First-principles data

| crystal | symmetry | method | calculated band gap [eV] |
|---|---|---|---|
| rhombohedral Ge4As7N | #146 | r2SCAN+rVV10 | 0.00 |